Calculated properties

CdCo3O4 (space group P3m1); r2SCAN (remark: doubtful: it includes the strain energy of another functional's geometry); formation energy: -1.08 eV atom⁻¹